Calculated properties

1. hydroxylated (101) face of α-cristobalite (SiO2) bearing 4.9 Q³ silanols per nm², etch step (*O)2SiF2 + SF4(g) → (*O)SiF3 + *OSF3 (SF4 breaking the Si-O back bond; once the site has reacted with 1 HF), lateral cell size: 1.63 nm²: r2SCAN+rVV10 zero-point vibrational energy (ZPVE) correction to the barrier height from the adsorbed state 0.01 eV, vibrational zero-point correction to the saddle-point energy relative to the infinitely separated reactants 0.02 eV, ZPE correction to the reactant adsorption energy 0.02 eV, zero-point vibrational energy (ZPVE) contribution to the reaction energy from isolated reactants to product 0.03 eV
2. H-covered Ge(001)-2×1, with its top layer of Si, reaction H* + H* → H2(g) (recombinative desorption; both atoms leave one Si atom) with both atoms from the first of two neighbouring top atoms that aren't dimerised (SiH-H and SiH-H), 2.56 nm² simulation cell: r2SCAN+rVV10 (remark: the saddle covers only part of the step) zero-point energy difference between transition state and initial state -0.11 eV